Simulation summary

Zr<sub>2</sub>RuIr<sub>3</sub>Si<sub>4</sub> (No. 115); DFT (r2SCAN); unscreened free-carrier plasma energy ħω_p: 3.94 eV; lowest principal unscreened plasma frequency: 2.51 eV; lowest plasmon frequency: 21.41 eV; solar absorptance at zero transmittance: 48 %; T<sub>lum</sub> (film thickness 10 nm): 23 %; hyperbolic bandwidth: 0.00 eV
sulfuryl dichloride (No. 43); r²SCAN+rVV10; effective mass of electrons: 1.80 m_e